Within r2SCAN+rVV10, NpPb$_{2}$TlBr$_{8}$ (P2/m, No. 10) is found to have an effective density of valence states at 300 K of 6.3e+20 per cm³, a distance to the next valence band of its spin of 0.05 eV and a distance to the valence top of the other spin of 1.02 eV.
YMg5Rh2 (Immm) was studied in r²SCAN, where its bulk modulus equals 66 GPa.
Within r2SCAN+U, Ag6NiF12 (R-3) is found to have a plasma frequency of 0.84 eV, a rms Fermi velocity of 1.04 ×10⁵ m/s, a resistivity times mean free path of 77.6 ×10⁻¹⁶ Ω m², a lowest plasma frequency of 0.71 eV, a highest plasma frequency of 1.06 eV and a resistivity times mean free path along best axis of 50.6 ×10⁻¹⁶ Ω m².
Within r2SCAN shifted to the HSE06 gap, copper(II) tantalate (Imm2, No. 44) is found to have a refractive index at long wavelengths of 2.14, an electronic permittivity of 4.59, a refractive index at 589 nm of 2.21, a birefringence at long wavelengths of 0.214, a birefringence at 589 nm of 0.253 and a Abbe number of 23.
EuNp(PO4)2 (P-1) was studied in HSE, where its calculated band gap equals 0.15 eV.
Within r2SCAN+rVV10, Y$_{6}$Si$_{2}$SbSe$_{3}$ (C2/m, No. 12) is found to have a mean Bader charge (Y) of 1.75 e, a mean Bader charge (Si) of -2.12 e, a mean Bader charge (Sb) of -1.76 e and a mean Bader charge (Se) of -1.49 e.
Zn$_{2}$Ag$_{5}$Ca$_{2}$ (P4/mmm, No. 123) was studied in r²SCAN, where its interband ε2 (3 eV) equals 2.9 and its interband ε2 (5 eV) equals 4.1.
Within r2SCAN+U, TiURa$_{2}$O$_{6}$ (I4/mmm, No. 139) is found to have a mean Bader charge (Ra) of 1.61 e, a mean Bader charge (U) of 2.72 e, a mean Bader charge (Ti) of 2.07 e and a mean Bader charge (O) of -1.34 e.
CaLaPtGa (Amm2) was studied in r²SCAN, where its quadrupole coupling size (La) equals 38.6 MHz, its highest NQR line (La) equals 7.97 MHz, its field gradient Vzz (Ga) equals -5.67 ×10²¹ V/m², its field gradient's asymmetry (Ga) equals 0.55, its quadrupole coupling size (Ga) equals 23.5 MHz and its highest NQR line (Ga) equals 12.3 MHz.
Within r²SCAN, UCr$_{2}$Na$_{3}$Se$_{6}$ (C2/m, No. 12) is found to have a resistivity times mean free path along worst axis of 553 ×10⁻¹⁶ Ω m² and a spin polarisation of current of 100 %.
Within r2SCAN+rVV10, chalcopyrite ZnSiSb$_{2}$ is found to have a bulk over shear modulus of 1.70, a longitudinal sound speed of 4.54 km/s, a transverse sound speed of 2.61 km/s, a mean sound speed of 2.90 km/s, a Debye temperature of 287 K and a minimum lattice thermal conductivity of 0.60 W/(m K).
Pt7ZnBi2P2 (I4/mmm) was studied in r²SCAN, where its elastic constant (C11) equals 214 GPa, its elastic constant (C12) equals 132 GPa, its elastic constant (C13) equals 111 GPa, its elastic constant (C33) equals 224 GPa, its elastic constant (C44) equals 37.9 GPa and its elastic constant (C66) equals 93.0 GPa.
SnAuLaSr (F$\bar{4}$3m, No. 216) was studied in r²SCAN, where its bulk modulus equals 51 GPa.
C$_{24}$H$_{28}$B$_{2}$CaN$_{16}$O$_{2}$ (P$\bar{1}$, No. 2) was studied in HSE, where its calculated band gap equals 5.47 eV.
Co$_{2}$SrSbN (Cmcm, No. 63) was studied in r²SCAN, where its log moment slope with log volume equals 2.42 and its hydrostatic bulk modulus equals 62.1 GPa.
NbMn4Pt (F-43m) was studied in r²SCAN, where its field gradient Vzz (Nb) equals -1.68 ×10²¹ V/m², its field gradient's asymmetry (Nb) equals 0.00, its quadrupole coupling size (Nb) equals 13.0 MHz, its highest NQR line (Nb) equals 2.16 MHz, its field gradient Vzz (Mn) equals 2.16 ×10²¹ V/m² and its field gradient's asymmetry (Mn) equals 0.77.
SnCuAg$_{2}$ (P4/mmm, No. 123) was studied in r²SCAN, where its elastic constant (C11) equals 123 GPa, its elastic constant (C12) equals 96.3 GPa, its elastic constant (C13) equals 78.8 GPa, its elastic constant (C33) equals 129 GPa, its elastic constant (C44) equals 29.1 GPa and its elastic constant (C66) equals 42.7 GPa.
Within r2SCAN+rVV10, InBa$_{4}$Te$_{5}$ (I4, No. 79) is found to have a mean Bader basin volume (Ba) of 29.6 Å³, a mean Bader basin volume (In) of 28.3 Å³ and a mean Bader basin volume (Te) of 53.3 Å³.
Within r²SCAN, Ga$_{4}$Rh$_{2}$RuCa (R$\bar{3}$m, No. 166) is found to have a states at the Fermi level of 0.27 per eV per atom.
Within r²SCAN, Fe5Co2 (R-3m) is found to have a magnetic moment of 2.47 μB per atom.
Within r2SCAN+rVV10, rhenium triiodide (P2$_{1}$/m, No. 11) is found to have a hole mass (at 4° from a) of 2.9 m_e, a hole mass (at 4° from the normal to the ab plane) of 4.8 m_e and a hole mass (along b) of 5.4 m_e.
Zn$_{3}$PtSr$_{2}$Ge$_{4}$ (P$\bar{4}$m2, No. 115) was studied in r²SCAN, where its unscreened plasma energy of free electrons equals 4.93 eV, its least unscreened plasma energy over polarisations equals 3.21 eV, its lowest plasmon equals 13.80 eV, its plasmonic quality −ε1/ε2 at 633 nm equals 0.14, its sunlight absorbed by an opaque piece equals 37 % and its daylight through a 10 nm film equals 36 %.
Within HSE, Pd2SrGeSi (#107) is found to have a calculated band gap of 0.00 eV.
Li2CuCo(PO4)2 (P21/m) was studied in r2SCAN+U, where its electrons per atom (filled shells, O 2p) equals 5.1 and its band centre from the valence band top (filled shells, O 2p) equals -4.18 eV.
MnCr$_{3}$Nb$_{2}$ (R$\bar{3}$m, No. 166) was studied in r²SCAN, where its field gradient Vzz (Nb) equals -0.75 ×10²¹ V/m², its field gradient's asymmetry (Nb) equals 0.04, its quadrupole coupling size (Nb) equals 5.83 MHz, its highest NQR line (Nb) equals 0.971 MHz, its field gradient Vzz (Cr) equals -1.78 ×10²¹ V/m² and its field gradient's asymmetry (Cr) equals 0.89.
Within r²SCAN, AlYbPO (Pmc2$_{1}$, No. 26) is found to have a mean Bader charge (Yb) of 1.53 e, a mean Bader charge (Al) of 2.37 e, a mean Bader charge (P) of -2.18 e and a mean Bader charge (O) of -1.72 e.
InTa$_{7}$ (Cmmm, No. 65) was studied in r²SCAN, where its states at the Fermi level per eV per atom of its element (Ta 5d) equals 0.69, its states at the Fermi level per eV per atom of its element (In 5s) equals 0.021 and its states at the Fermi level per eV per atom of its element (In 5p) equals 0.20.
Within r²SCAN, AgSr$_{2}$Si$_{3}$ (Fmmm, No. 69) is found to have a calculated band gap of 0.00 eV.
Within r²SCAN, TaVRu (I4mm) is found to have a mean interband ε2 from 800 to 2500 nm of 47.
Co$_{2}$FeW (P4/mmm, No. 123) was studied in r²SCAN, where its mean interband ε2 from 800 to 2500 nm equals 38.
Within r²SCAN, Hf6C3ON2 (C2/m) is found to have a volume of 12.1 Å³ per atom.
Within HSE, AlCuNaF$_{6}$ (P$\bar{3}$1c, No. 163) is found to have a sizes of the largest moments within atomic spheres (Cu) of 0.83 μB.